DFT results

transition-state theory on HSE06-D3(BJ)//r²SCAN+rVV10 run on OH-terminated amorphous SiO₂ (4.1 OH nm⁻²), reaction [CH3O3S]* + Mo(CO)6 → [CH3O3S]Mo(CO)5* + CO at a full inhibitor layer of methanesulfonic acid (bound by MeSO3H + OH* → CH3SO3* + H2O; 3.4 per nm²), less one molecule per cell,, at a gas pressure of 10 Pa, in a 1.45 nm² simulation cell (remark: not checked against measurements; one patch of a glass that a learned potential made; the slab has a lower form; with estimated vibrations) finished: log10 of the forward rate constant from the adsorbed state (s⁻¹) at 250 °C = -2.5
DFT (LDA) run on rock-salt GaN with 12.5% of the cations replaced by Mg and 4.17% of the N atoms removed for charge neutrality, cell and ions relaxed to zero stress, single Ga₄₂Mg₆N₄₆ SQS cell (remark: not checked against measurements) finished: a-axis length = 4.211 Å
ωB97M-V/SMD//B3LYP-D4 run on aqueous-phase silicon–nitrogen bond hydrolysis assisted by H₃PO₄ in silicon nitride modeled as the Si(NH₂)₃-NHSiH₃ cluster, microsolvated by 3 extra waters, 1 mol/L etchant, associative route (remark: this method missed its lab check; probably overstates the barrier, as another protonated group would leave first; ωB97M-V's Si-N barriers are far below those from measured etch rates) finished: gas-phase electronic component of the free-energy barrier at 25 °C = 73.1 kJ/mol, solvation part of ΔG_act (continuum model, T = 25 °C) = 31.6 kJ/mol, ZPE correction to the activation free energy at 25 °C = -19.6 kJ/mol, thermal enthalpy contribution to the Gibbs free energy of activation at 25 °C = 2.3 kJ/mol, activation entropy term −TΔS‡ at 25 °C = -7.5 kJ/mol
ωB97X-D3(BJ) run on gaseous iPr-amd, name: the neutral radical of the N,N'-diisopropylacetamidinato ligand finished: ZPE = 6.600 eV